Calculated properties

At the PBEsol ΔSCF on r2SCAN geometries level, the O–Si complex (O_N–Si_B) in hexagonal BN (at the measured lattice, charge 0, atom: B with 2 N at 1.42 to 1.44 Å and 1 O at 1.44 Å, 1.4 Å from the defect) (remark: such values missed their lab check, which had only other elements; less sure, as charge may have moved towards the hole) shows a core-level B 1s binding-energy shift (relative to the perfect crystal) of 1.31 eV.